At the RPBE level, the (0001) surface plane of hexagonal Ru<sub>3</sub>Ga [P6<sub>3</sub>/mmc] (8.7 Å slab) shows a magnetic moment per atom of 0.14 μ_B/atom.